DFT results

According to MACE-MPA-0 (machine-learned potential), TiHfSr2O6 (P4/mmm) (P = 3 GPa) has a mean atomic volume of 13.0 Å3/atom.

According to DFT-PBEsol, SiGe (P-3m1) (under biaxial strain of +1.2% in the (0001) plane) has a lowest zone-center optical phonon frequency (negative if imaginary) of 47.39 1/cm.

At the DFT (r2SCAN) level, BiCdFeSr (I4/mmm) shows a magnetic moment of 0.00 μB per atom.

According to DFT-PBEsol, TiTa2C3 (P-3m1) has a lattice parameter along the a axis of 3.115 Å, a lattice constant c of 7.596 Å, a calculated density of 11.60 g cm⁻³, a mean NN distance of 2.193 Å, a minimum first-shell distance around C of 2.181 Å and a longest C bond length in the first coordination shell of 2.219 Å.

At the rev-vdW-DF2 level, SnMnN2 (P3m1) (+1.5% biaxial (0001) strain at constant perpendicular cell length) shows a mean NN distance of 1.942 Å, a minimum first-shell distance around N of 1.838 Å and a longest N bond length in the first coordination shell of 1.892 Å.

According to PBE+D3(BJ)+U, ZnSn2O3 (Cmm2) has a calculated E_g of 0.62 eV.

According to DFT (r2SCAN), HfGeSi2O8 (P3m1) has a mean atomic volume of 20.5 Å3/atom.

According to SevenNet-0 (machine-learned potential), AlIn5Sb6 (Cm) has a Θ_D (elastic) of 159.5 K.